DFT results

## SiC in P6_3mc, no. 186, interstitial C atom at an edge-type threading dislocation (a-type), 4H polytype, b = 1/3⟨11-20⟩, line direction [0001], slip plane (1-100), lowest-energy core found, defect spacing 10.1 Å along the line
r2SCAN results
remark: this method missed its lab check in Si; may not be converged with the cell's size; a better reconstructed core would probably bind less; may include the metastable core's own relaxation
binding energy to the dislocation (positive if they attract, charge 0): 8.37 eV
binding energy to the dislocation (positive if they attract, charge +1): 8.01 eV